Calculated properties

optB88-vdW//rev-vdW-DF2 predicts that the reaction MoO2I* → MoOI* + O* on Mo(110) precovered with 6.2 O per nm² (1.12 nm² cell) (remark: the same calculation in rev-vdW-DF2 missed its lab check on clean surfaces' barriers; the layer rearranges into a higher form than its reference, and a lower one may exist) has an Ea from the adsorbed reactant of 0.44 eV.

r2SCAN predicts that Re substituted at the Ru position in non-crystalline Ru37Ta37N26 (averaged over the different sites) (remark: not checked against measurements; a learned potential made the glass; only 1 site gave a value; sites were chosen for an easy hop of the host's atom) has a binding energy with an adjacent ruthenium vacancy, positive when binding is favorable of -0.04 eV and a difference in vacancy-mediated diffusion activation energy from Ru self-diffusion, taken as barrier difference less vacancy binding energy of 0.26 eV.

PBEsol on rescaled r2SCAN geometries predicts that cleavage on the (110) plane of GaN in F-43m (cut between atomic planes 1.59 Å apart, with Ga and N outermost on both sides) (remark: not checked against measurements) has a relaxed work of separation W_sep in the 1×1 surface cell (both surfaces combined) of 3.88 J m-2, a rigid W_sep (both faces together, unrelaxed) of 4.92 J m-2 and an ideal cleavage strength (rigid separation, estimated at the opening where the r2SCAN stress peaks) of 37.4 GPa.

HSE06 + one-dimensional multiphonon theory predicts that the (Zn_Ga + Ga_Zn) complex in ZnGaInO4 in #10 (cation-ordered structure, total magnetic moment 1 μB for q = +1 and 0 μB for q = 0, metastable configuration at q = +1) (remark: from an extrapolated curve; such values missed their lab check badly, and real capture can be far faster) has a hole trapping cross-section at room temperature, direct multiphonon mechanism, trap charge 0 before capture of 1.7e-16 cm², a hole trapping cross-section at 150 K, direct multiphonon mechanism, trap charge 0 before capture of 2.8e-17 cm², a hole trapping cross-section at 450 K, direct multiphonon mechanism, trap charge 0 before capture of 4e-16 cm², a hole capture coefficient Cp at room temperature by direct multiphonon capture, initial charge state 0 of 1.4e-09 cm³/s and an activation energy of the hole capture cross section near 300 K for charge state 0 of 0.06 eV.

TASK on r2SCAN+rVV10 geometries gives a shorted capacitor of wurtzite Al0.86B0.14N (0001) between N-ended WN(0001) electrodes (8 cation planes thick, ordered alloy with zigzag chains of the rarer cation, NiAs-type WN strained to fit the film, abrupt single-domain model) (remark: the same calculation in HSE06 missed its lab check; the electrode is strained by up to 5.5%; an electrode reconstructed) a conduction-band offset from the electrode Fermi level (P away from the interface) of 5.19 eV, an n-type Schottky barrier with polarisation pointing towards the interface of 5.79 eV, a hole SBH at the interface on the tail side of the polarization vector of 0.98 eV and a φBp at the interface where P points from the film into the electrode of 0.38 eV.

HSE06 on r2SCAN geometries gives an O atom (bonded to 2 In and 2 Zn; 2.93 Å from the defect) at interstitial H (charge -1; as a hydroxyl; nearest metals In at 2.6 Å, Zn at 2.6 Å, Zn at 2.6 Å, In at 2.7 Å and In at 2.8 Å) in non-crystalline In–Ga–Zn oxide with [In]:[Ga]:[Zn] = 2:1:2 (remark: such values missed their lab check; a learned potential made the glass; it may ionize in a larger cell; metals trap two of the electrons, and in HSE06 such forms are almost never as stable as charge +1) an electric quadrupole coupling constant C_Q of the O-17 nucleus of 2.16 MHz.

PBEsol on HSE06 geometries predicts that the (H_i + Vac_O) complex in zircon (ZrSiO4) (charge 0, spin 1/2, about Cs symmetry, nucleus: Si with 1 H at 1.47 Å and 3 O at 1.61 to 1.62 Å, 3.2 Å from the atom with the most spin) (remark: this charge is never the stable one; the isotropic part lacks core polarization) has an A_iso(²⁹Si) of -248 MHz and a ²⁹Si anisotropic hyperfine parameter b (with A∥ = a + 2b) of -6.09 MHz.

PBEsol ΔSCF on r2SCAN+rVV10 geometries predicts that a surface O atom (bonded to Si, and to Al of the adsorbate; 0.4 Å below the adsorbate-free surface's top heavy atom; one of 2 alike) beside the adsorbed product of the step O-H* + O-AlCl2* → (O)2AlCl* + HCl (earlier: AlCl3 monomer binds at O-H and loses Cl as HCl) on α-cristobalite SiO2(101) surface with 4.9 single silanol groups per nm² (θ = 0.61 nm⁻²) (remark: its lab check passed, but had no case like this; the product may have lower forms) has a BE(O 1s) relative to E_vac of the surface prior to adsorption (single-line experimental calibration) of 537.14 eV and an O 1s chemical shift referenced to the substrate's own O 1s line of -0.80 eV.

HSE06 on r2SCAN geometries predicts that an O atom (bonded to 1 In and 3 Zn at 1.93 to 2.12 Å) in amorphous ternary oxide containing indium and zinc in a mole ratio of 1 to 3 (quenched structure 6, no defects) (remark: such values missed their lab check; a learned potential made the glass) has an electric quadrupole coupling constant C_Q of the O-17 nucleus of 2.25 MHz.

HSE06 predicts that the (F_i + Sn_In) complex in cubic In2O3 (lowest-energy configuration for each charge state) (remark: not checked against measurements) has a relaxation volume in charge state 0 of 4.1 Å3, a biaxial strain coefficient of the defect formation energy ((001) plane, tensile positive), lowest value over all orientations, charge state 0 of -53 meV/%, a max. slope of formation energy vs. (001) biaxial tensile strain across orientational variants of the defect, charge 0 of -36 meV/%, a strain derivative of the defect formation energy for uniaxial stress along [110] (tensile strain positive), charge state 0, minimum over defect orientations of -48 meV/% and a rate of change of the formation energy with uniaxial-stress tensile strain along [110], q = 0, highest value over orientations of 18 meV/%.

r2SCAN gives an In atom (bonded to 4 O and 1 H; to 5 O without the defect; 2.02 Å from the defect) at interstitial H (charge -1; as H on metal; nearest metals Zn at 1.6 Å, In at 2.0 Å, In at 3.3 Å, In at 3.3 Å and Zn at 3.4 Å) in non-crystalline In–Ga–Zn oxide with [In]:[Ga]:[Zn] = 5:1:6 (remark: such values missed their lab check, which had only other elements; a learned potential made the glass; usually not the lowest form at this charge) a C_Q(¹¹⁵In) of 279 MHz and an asymmetry parameter of the nuclear quadrupole interaction of 0.21.

r2SCAN-D4/SMD//B3LYP-D4 with 12 explicit outer waters gives Mn(CH2N5)(H2O)5+ + CH2N5- = Mn(CH2N5)2(H2O)4 + H2O (aqueous) (ligand, in any protonation state: 5-aminotetrazolate) (remark: the same calculation in ωB97M-V/SMD missed its lab check; the method's mean absolute error on like measurements is 2.9 log units) a log K for binding at 25 °C of 1.6.